ωB97M-V/C-PCM//B3LYP-D4 predicts that the aqueous cleavage of the Al-F bond of AlF2(H2O)3-F by HF (3 further explicit waters, etchant at 1 mol/L, a path on which the metal first binds the new group) (remark: this method missed its lab check; the change with temperature is unreliable; ωB97M-V's barriers on metals are below measured ones) has a log10 k (Eyring, per bond, k in s⁻¹, 80 °C, 1 M etchant) of 8.0.
HSE06 band edges on the r²SCAN+rVV10 line-up predicts that a shorted capacitor of polar (Pca21) ZrO2 (001) between Pd(111) electrodes (8 cation planes thick, fcc Pd strained to fit the film, abrupt single-domain model, polarization counted from cubic fluorite) (remark: this method missed its lab check; the electrode is strained by up to 5.9%) has a φ<sub>Bn</sub> at the interface where P points from the electrode into the film of 2.69 eV, a Schottky barrier for electrons Φ<sub>Bn</sub> (P toward the contact) of 3.03 eV, a hole Schottky barrier height with polarization pointing away from the interface of 2.85 eV and a Schottky barrier for holes Φ<sub>Bp</sub> (P toward the contact) of 2.51 eV.